{"compound": "chd adsorbed on Ru(0001) precovered with 1.3 cod per nm²", "system": "1.59 nm² cell, chd: 1,3-cyclohexadiene, cod: 1,5-cyclooctadiene", "method": "rev-vdW-DF2", "remark": "an adsorbed state may be short-lived", "closest C(ads)–Ru(surf) contact [Å]": 2.17, "closest H(ads)–Ru(surf) contact [Å]": 1.90, "longest C–C bond in the adsorbed species [Å]": 1.53, "C-H bond length of the adsorbed species [Å]": 1.15}
{"compound": "CO* on CsCl-structured RuSi(110), Ru/Si-terminated, precovered with 12.3 O nm⁻²", "system": "supercell area of 0.97 nm²", "method": "rev-vdW-DF2", "remark": "the surface itself rearranges; the layer rearranges into a lower form than its reference; the search may have missed a lower arrangement of the layer; may include a further rebuilding of the surface", "closest C(ads)–Ru(surf) contact [Å]": 1.88, "C-O bond length of the adsorbed species [Å]": 1.16}
{"compound": "CH3CH2CHC on the Al/Ru-terminated (110) surface of RuAl", "method": "rev-vdW-DF2", "closest C(ads)–Ru(surf) contact [Å]": 1.90, "closest C(ads)–Al(surf) contact [Å]": 2.52, "longest C–C bond in the adsorbed species [Å]": 1.53}